Computed values

| Compound | Symmetry | System | Method | Remark | Result |
|---|---|---|---|---|---|
| CrF₄ | No. 14 | - | optB86b-vdW | - | max. atomic spin moment ms 1.903 μB |
| RuAlCl6 | R-3m | -1% uniaxial strain along [0001] | rVV10 | not the ground state | max. atomic spin moment ms 0.737 μB; strain energy 0.574 meV/atom; longitudinal stress in uniaxial tension (+) or compression (−) -0.611 GPa |
| VKI₃ | No. 194 | - | PBEsol+SOC | not the ground state | max. atomic spin moment ms 2.612 μB; highest atom-resolved orbital moment mL in absolute value 0.030 μB |
| VMgBr₄ | No. 10 | - | DFT-LDA | - | max. atomic spin moment ms 2.527 μB |
| NiBa₃O₄ | No. 167 | ε_[11-20] = +1.2%, uniaxial | HSE06 hybrid DFT | - | max. atomic spin moment ms 1.518 μB; strain energy 0.779 meV/atom; longitudinal stress in uniaxial tension (+) or compression (−) 1.103 GPa |
| orthorhombic CuGeO₃ | - | ε = -1.5% along [010], all other strain components zero | TPSSh | not the ground state | max. atomic spin moment ms 0.701 μB |
| RuCoF₆ | No. 148 | at 3 GPa | r2SCAN meta-GGA | - | max. atomic spin moment ms 2.789 μB |
| Mn2F3I | Cm | - | r2SCAN+rVV10 | not the ground state | max. atomic spin moment ms 4.215 μB |
| GaVF₆ | No. 148 | - | r2SCAN meta-GGA | - | max. atomic spin moment ms 1.655 μB |
| PrSF | No. 129 | - | PBEsol+SOC | - | max. atomic spin moment ms 1.861 μB; highest atom-resolved orbital moment mL in absolute value 1.639 μB |
| NbFeO₄ | No. 22 | - | HSE06 hybrid DFT | - | max. atomic spin moment ms 4.124 μB |
| ZrCe₂CaO₆ | No. 148 | - | vdW-DF-cx+U+SOC | - | max. atomic spin moment ms 0.935 μB; highest atom-resolved orbital moment mL in absolute value 0.260 μB |
| ScGdO₂ | No. 166 | at 4 GPa | LDA+U+SOC | - | max. atomic spin moment ms 6.812 μB; highest atom-resolved orbital moment mL in absolute value 0.015 μB |
| PbVO₂ | No. 166 | - | HSE06 hybrid DFT | - | max. atomic spin moment ms 1.700 μB |
| IrBaSiO₆ | No. 149 | - | HSE06 hybrid DFT | - | max. atomic spin moment ms 1.360 μB |
| perovskite ScGdO₃ | - | - | GGA-PBEsol | - | max. atomic spin moment ms 6.850 μB |